Formula; Symmetry; Case; Functional; Remark; Result
Ti2BN; Cm; -; r²SCAN; -; "density 4.90 g/cm³; energy above competing phases 36 meV/atom; cohesive energy 6.52 eV/atom; states at Fermi level 0.33 per eV per atom"
Ca3MoO6; R-3, #148; -; GGA-PBEsol; -; "shear modulus 50 GPa; Young's modulus 131 GPa"
CoSb2; P21/c, #14; -; r²SCAN; -; formation energy -0.02 eV per atom
Ca2PaN3; C2/c, #15; (13-3) surface; r²SCAN; -; surface energy 0.90 J/m²
Hf6PdZn; Pm-3, #200; neutral vacancy on the zinc sublattice, Zn-rich limit; r2SCAN+rVV10; -; formation energy 3.39 eV
Mg2Be17; R-3m, #166; -; r²SCAN; -; bulk modulus 103 GPa
LiCuZnTe2; Cm, #8; hydrogen in an interstitial position; the study of a defect (r2SCAN, against HSE06's band edges); -; defect's formation energy in mid-gap, under the growth that favours it 1.37 eV
2H-NbS2; -; (0001) surface; r2SCAN+rVV10; -; surface energy 0.20 J/m²
CdNiSi2O6; C2/c, #15; (010) surface; r2SCAN+U; may be polar; surface energy 2.28 J/m²
K2Ag; P63/mmc, #194; (10-13) surface; r2SCAN+rVV10; -; work function 2.35 eV
K3YIr6O19; R3, #146; -; r²SCAN; -; net magnetic moment 0.00 μB per atom
LiTiTa3N5; Pmm2; (031) surface; r²SCAN; -; surface energy 2.39 J/m²